DFT results

r2SCAN on HSE06 geometries gives Co on Ge's site in diamond-cubic Ge [Fd-3m] (at the measured lattice, charge -2, spin 3/2, about Td symmetry, nucleus: Ge with 4 Ge at 2.44 to 2.46 Å, 3.97 Å from the atom with the most spin, mean of 12 alike) (remark: the isotropic part lacks core polarization) an isotropic hyperfine coupling A_iso of the ⁷³Ge nucleus of -4.83 MHz and a uniaxial part (A∥ − A_iso)/2 of the Ge-73 hyperfine tensor of -0.29 MHz.
DD-PBE0 on HSE06 geometries predicts that zinc replacing silicon in zinc-blende SiGe [No. 216] (an ordered alloy, charge 0, spin 1, about C3v symmetry, nucleus: Ge with 1 Zn at 2.37 Å and 3 Si at 2.39 Å, 3.99 Å from the atom with the most spin) (remark: probably depends on the cell's size; rough, as it's sensitive to the k-mesh; the isotropic part lacks core polarization) has an isotropic hyperfine coupling A_iso of the ⁷³Ge nucleus of 2.75 MHz and a uniaxial part (A∥ − A_iso)/2 of the Ge-73 hyperfine tensor of 0.32 MHz.